According to r2SCAN, Al1 Pt1 Sr1 (space group Pnma) has an interband imaginary permittivity ε″ at 0.5 eV of 52, an interband imaginary permittivity ε″ at 0.75 eV of 48, an interband imaginary permittivity ε″ at 1 eV of 36, an interband imaginary permittivity ε″ at 1.25 eV of 24, an interband imaginary permittivity ε″ at 1.5 eV of 19 and an interband imaginary permittivity ε″ at 2 eV of 12.

According to r²SCAN+rVV10, BaSrAu2Sb2 (space group P-3m1) has an interband imaginary permittivity ε″ at 3 eV of 9.4 and an interband imaginary permittivity ε″ at 5 eV of 6.3.

According to r2SCAN, Al1 Fe2 Si1 (space group Pm-3m) has an interband imaginary permittivity ε″ at 3 eV of 15 and an interband imaginary permittivity ε″ at 5 eV of 6.9.

At the r²SCAN+rVV10 level, Te4 Y5 Zn1 (space group I4/m) shows an interband imaginary permittivity ε″ at 3 eV of 5.9 and an interband imaginary permittivity ε″ at 5 eV of 7.6.

According to r2SCAN, ordered Hf0.2Ti0.8Rh (space group P4/mmm) has an interband imaginary permittivity ε″ at 3 eV of 18 and an interband imaginary permittivity ε″ at 5 eV of 13.

At the r2SCAN level, Ga2 Ta1 V2 (space group C2/m) shows an interband imaginary permittivity ε″ at 3 eV of 20 and an interband imaginary permittivity ε″ at 5 eV of 11.

At the r²SCAN+rVV10 level, SrAuBi3 (space group Pmn21) shows an interband imaginary permittivity ε″ at 3 eV of 13 and an interband imaginary permittivity ε″ at 5 eV of 6.1.

At the r2SCAN level, Co1 Ti9 W4 (space group P6_3/mmc) shows an interband imaginary permittivity ε″ at 0.5 eV of 76, an interband imaginary permittivity ε″ at 0.75 eV of 63, an interband imaginary permittivity ε″ at 1 eV of 49, an interband imaginary permittivity ε″ at 1.25 eV of 41, an interband imaginary permittivity ε″ at 1.5 eV of 34 and an interband imaginary permittivity ε″ at 2 eV of 26.

At the r2SCAN level, Gd2B5 (space group P21/c) shows an interband imaginary permittivity ε″ at 3 eV of 9.9 and an interband imaginary permittivity ε″ at 5 eV of 7.5.

According to r2SCAN, Ir2Pd3 (space group R-3m) has an interband imaginary permittivity ε″ at 3 eV of 13 and an interband imaginary permittivity ε″ at 5 eV of 5.1.

At the r2SCAN level, Zr4AlGe7 (space group I-4m2) shows an interband imaginary permittivity ε″ at 0.5 eV of 40, an interband imaginary permittivity ε″ at 0.75 eV of 31, an interband imaginary permittivity ε″ at 1 eV of 36, an interband imaginary permittivity ε″ at 1.25 eV of 34, an interband imaginary permittivity ε″ at 1.5 eV of 31 and an interband imaginary permittivity ε″ at 2 eV of 27.

At the r2SCAN level, Hf1 Ru2 Sc2 (space group Cmmm) shows an interband imaginary permittivity ε″ at 0.5 eV of 21, an interband imaginary permittivity ε″ at 0.75 eV of 14, an interband imaginary permittivity ε″ at 1 eV of 16, an interband imaginary permittivity ε″ at 1.25 eV of 20, an interband imaginary permittivity ε″ at 1.5 eV of 22 and an interband imaginary permittivity ε″ at 2 eV of 22.